When Ta replacing Si (TaSi) in titanium disilicide in Fddd, no. 70 (with a the shortest axis and c the longest) is calculated with PBEsol + defect scattering theory (remark: not checked against measurements), the residual resistivity in the dilute limit (averaged over directions) is 29.8 μΩ cm per at.%.

We ran LAK + defect scattering theory on W replacing Si (WSi) in cobalt disilicide in Fm-3m, no. 225 (remark: not checked against measurements) and found that its residual resistivity in the dilute limit is 12.1 μΩ cm per at.%.

When Cu replacing Ni (CuNi) in nickel monoaluminide in Pm-3m, no. 221 is calculated with LAK + defect scattering theory (remark: not checked against measurements), the residual resistivity in the dilute limit is 0.805 μΩ cm per at.%.